Calculations on monoclinic ordered ZnSi0.25Ge0.75O3 [Cm, monoclinic] with rigid-ion Morse (force field) yield an atomic volume of 13.4 Å³/atom. Calculations on trigonal TaPt2S2Se4 [P3m1, trigonal] (+2% axial strain along [11-20] at fixed cross-section) with LDA yield a theoretical Eg of 0.00 eV. Calculations on Sr2TiPtO6 [I4/m] with PBEsol yield a theoretical Eg of 0.97 eV. Calculations on tetragonal HgPb4Se4Te [I4mm, tetragonal] with PBEsol yield an atomic volume of 28.5 Å³/atom. With PBEsol+DMFT, we obtain for TiNb2Pt4Al [R-3m] (on the lattice of TiNb2Ru4Al) a largest local d moment surviving at long times in the paramagnet of 0.231 μ_B, a maximum short-time (τ = 0) d-shell moment of 1.730 μ_B and a mass enhancement m*/m of 1.135. With mBEEF, we obtain for cubic Ti-Ru compound Ti5Ru3 [Im-3m, cubic] an enthalpy of formation of -0.63 eV per atom. With revTPSS, we obtain for monoclinic ordered Ca2Sn0.5Ge0.5Te3 [C2/m, monoclinic] (remark: doubtful: it includes the strain energy of another functional's geometry) an enthalpy of formation of -1.21 eV per atom. Calculations on trigonal ordered Hg0.5Mg0.5Se0.25Te0.75 [P3m1, trigonal] with r2SCAN yield a calculated density of 5.705 g/cm^3, a mean nearest-neighbor separation of 2.757 angstrom, a cell parameter a of 4.545 angstrom, a unit cell dimension c of 14.83 angstrom and a mean distance d_avg of the 4 nearest atoms from the Mg site of 2.788 angstrom. With TASK, we obtain for trigonal Al3B3N3SbP2 [P31m, trigonal] (under biaxial strain of +1.5% in the (0001) plane, other dimensions fixed) a median energy of optical transitions of 6.343 eV. With r2SCAN, we obtain for tetragonal Ir-Rh compound IrRh4 [I4/m, tetragonal] a theoretical Eg of 0.00 eV. With HSE12, we obtain for β-TiPt a theoretical Eg of 0.00 eV. Calculations on cubic Co-V compound CoV [Pm-3m, cubic] (+1% [110] uniaxial strain) with CHGNet 0.3.0 (machine-learned potential) yield an E_strain of -1.010 meV atom⁻¹ and a uniaxial tensile stress (negative in compression) of -1.410 GPa. With LDA, we obtain for cubic V-Rh compound VRh3 [Pm-3m, cubic] (under biaxial strain of -1.6% in the (001) plane) (remark: doubtful: the average over energy may be far from the value at the Fermi level itself, and can even change the other way) an average DOS within approximately ±0.2 eV of the Fermi level of 0.609 states/eV per atom. With HSE06, we obtain for rhombohedral YSc3O6 (yttrium scandium oxide) [R-3, rhombohedral] an onset of the high-absorption region (α ≥ 10/μm) of 6.281 eV, a 589 nm reflectivity of 9.784 %, a real refractive index (589 nm) of 1.910, a 589 nm extinction coefficient of 0.000 and a real refractive index (193 nm) of 2.590. Calculations on tetragonal Sc-V-Cu-Ga compound ScVCu4Ga2 [P4/mmm, tetragonal] with PBEsol (remark: not the ground state) yield a calculated density of 7.340 g/cm^3, a mean nearest-neighbor separation of 2.597 angstrom, a cell parameter a of 4.056 angstrom, a unit cell dimension c of 6.732 angstrom and a mean distance d_avg of the 14 nearest atoms from the V site of 2.854 angstrom. Calculations on Ti4Rh4AsP3 [P-43m] with PBEsol yield a median energy of optical transitions of 3.253 eV. With LDA, we obtain for rhombohedral Ni-Ag-Cu-Au compound Ni3AgCu2Au2 [R3m, rhombohedral] a theoretical Eg of 0.00 eV. With HSE06, we obtain for orthorhombic ordered AlAs0.8Sb0.2 [Imm2, orthorhombic] (under biaxial strain of +3.6% in the (001) plane, other dimensions fixed) a theoretical minimum direct energy gap of 1.725 eV, an E_strain of 29.21 meV atom⁻¹ and a ⟨σ∥⟩ (tension positive) of 5.030 GPa. Calculations on hexagonal WTiS2Se2 [P-6m2, hexagonal] (under biaxial strain of -2.4% in the (0001) plane) with optB88-vdW (remark: doubtful: the average over energy may be far from the value at the Fermi level itself, and can even change the other way) yield an average DOS within approximately ±0.2 eV of the Fermi level of 0.328 states/eV per atom. Calculations on cubic tellurium hexafluoride [Im-3m, cubic] (at 6 gigapascals) with MACE-MPA-0+D3(BJ) (machine-learned potential) yield a min. optical phonon freq. at Γ (imag. as negative) of -111.0 cm^-1. Calculations on triclinic BaSc2Te4O12 [P-1, triclinic] (-2.4% [100] uniaxial strain) with PBEsol yield a median energy of optical transitions of 6.782 eV, an E_strain of 1.976 meV atom⁻¹ and a uniaxial tensile stress (negative in compression) of -1.565 GPa. With rev-vdW-DF2, we obtain for trigonal Hf4SnS4Se6 [P3m1, trigonal] (+3% axial strain along [1-100] at fixed cross-section) an E_strain of 7.854 meV atom⁻¹ and a uniaxial tensile stress (negative in compression) of 3.498 GPa. With PBEsol, we obtain for BaAg2SnSe2Te2 [Fmm2] an average DOS within approximately ±0.2 eV of the Fermi level of 0.033 states/eV per atom. With HSE06, we obtain for monoclinic Tl2PbBr4 (thallium lead bromide) [C2/m, monoclinic] a theoretical Eg of 2.98 eV.